DFT results

| formula | space group | theory | result |
|---|---|---|---|
| GdRh$_2$Si | R-3m, rhombohedral | r2SCAN | K$_0$ 163 GPa |
| Li$_2$(BF$_4$)F | I4$_1$/amd, tetragonal | the RPA on the volume (on PBEsol's orbitals) | V$_0$ (RPA) 10.01 Å³ per atom |
| NaLa2IrO6 | P21/c | r2SCAN | enthalpy of formation -2.5 eV atom⁻¹ |
| ZrTi$_2$S$_6$ | C2/m, monoclinic | r2SCAN+rVV10 | enthalpy of formation -1.6 eV atom⁻¹ |